Computed values

Crystal & Space group & Case & Theory & Average volume per atom [A^3/atom] \\
\hline
Co1 Mn2 Pt5 & P3m1, No. 156 & - & DFT (PBEsol) & 14 \\
Al4 Au3 Ir1 Ta4 & Amm2, No. 38 & at 10 GPa & DFT (PBEsol) & 15 \\